Simulation summary

Q: What does DFT (r2SCAN) give for SrSc2ZrO6 in R32?
A: The calculated band gap E_g is 3.69 eV.